{"formula": "glassy InGaZnO4", "case": "O atom (bonded to 1 In, 1 Ga and 1 Zn; 3.03 Å from the defect) at interstitial H (charge -1; as H on metal; nearest metals Zn at 1.7 Å, Ga at 1.7 Å, Ga at 3.1 Å, In at 3.4 Å and In at 3.4 Å)", "xc": "LAK on r2SCAN geometries", "remark": "such values missed their lab check; a learned potential made the glass; usually not the lowest form at this charge; includes a lasting rearrangement of the glass", "quadrupole coupling C_Q of ¹⁷O [MHz]": 5.42}
{"formula": "amorphous indium gallium oxide with an atomic In:Ga ratio of 3:1", "case": "In atom (bonded to 6 O; 2.36 Å from the defect) at an O vacancy (charge +2; the missing O was bonded to 4 In and 1 Ga; nearest metals Ga at 2.2 Å, In at 2.2 Å, In at 2.4 Å, In at 2.5 Å and In at 2.6 Å)", "xc": "HSE06 on r2SCAN geometries", "remark": "such values missed their lab check, which had only other elements; a learned potential made the glass; includes a lasting rearrangement of the glass", "quadrupole coupling C_Q of ¹¹⁵In [MHz]": 119}
{"formula": "non-crystalline In–Ga–Zn oxide with [In]:[Ga]:[Zn] = 4:1:1", "case": "O atom (bonded to 4 In; 2.91 Å from the defect) at interstitial H (charge -1; as a hydroxyl; nearest metals Zn at 2.2 Å, In at 2.4 Å, In at 2.6 Å, Ga at 2.7 Å and Zn at 3.2 Å)", "xc": "HSE06 on r2SCAN geometries", "remark": "such values missed their lab check; a learned potential made the glass; the structure isn't a minimum in HSE06; metals trap two of the electrons, and in HSE06 such forms are almost never as stable as charge +1; includes a lasting rearrangement of the glass", "quadrupole coupling C_Q of ¹⁷O [MHz]": -2.22}
{"formula": "thermal ALD of Rh on Rh(111) from Rh(hfac)(CO)2, then chd", "case": "doses: 10 Pa for 2 s then 100 Pa for 10 s, with 5 s purges, chd: 1,3-cyclohexadiene, hfac: hexafluoroacetylacetonate", "xc": "a mean-field microkinetic model on RPBE//rev-vdW-DF2 (worse than guessing on published processes)", "remark": "this model missed its lab check; the model has no sink for the precursor's carbon, so any that stays limits growth; no growth of Rh, with solid C favoured; that may be false, as this functional puts deposition too far uphill; not yet steady", "net Rh growth per cycle (200 °C) [atoms/nm²]": 0.00}
{"formula": "gaseous Mo(CO)2(N2)", "case": "name: dicarbonyl(dinitrogen)molybdenum", "xc": "ωB97M-V//ωB97X-D3(BJ)", "Mo 4d share of the orbital emptied by vertical ionization [%]": 75, "N 2p share of the orbital emptied by vertical ionization [%]": 10, "O 2p share of the orbital emptied by vertical ionization [%]": 9, "C 2p share of the orbital emptied by vertical ionization [%]": 5, "root-mean-square radius of the orbital emptied by vertical ionization [Å]": 1.7}
{"formula": "coherent Ru/Co(100) film-substrate system with Ru strained to an fcc Co substrate", "case": "3 ML film", "xc": "r2SCAN+rVV10", "work function [eV]": 5.10, "shortest distance from the first layer to substrate Co [Å]": 2.62, "Bader charge per atom of the first layer [e]": -0.08, "magnitude of the top layer's Hirshfeld spin moment per atom [μB]": 0.14, "top layer's d-band centre relative to the Fermi level [eV]": -1.77}
{"formula": "bond scission in SiHCl* yielding SiCl* + H* on Si-terminated HfSi(210) (axes chosen so that b < c < a)", "xc": "optB88-vdW//rev-vdW-DF2", "remark": "not checked against measurements", "reaction energy (each species adsorbed separately) [eV]": 0.22}
{"formula": "otherwise hydrogen-terminated Si(110) surface", "case": "reaction Si2Cl6(g) → Si2Cl5* + Cl* (dissociative adsorption) at two bonded surface atoms (bare Si and bare Si), cell area 1.25 nm²", "xc": "r2SCAN+rVV10", "remark": "its k-points omit Γ, so the gap may be too wide", "highest occupied level of the slab (before the step, relative to vacuum) [eV]": -5.14, "lowest unoccupied level of the slab (before the step, relative to vacuum) [eV]": -4.16}